DFT results

| Crystal | Symmetry | System | Method | Remark | Distance from the W atom to its nearest neighbour, Si (charge +2) [Å] |
|---|---|---|---|---|---|
| FeSi-type RuSi | P213 | interstitial W | DD-RSH-CAM | this charge state isn't settled | 2.30 |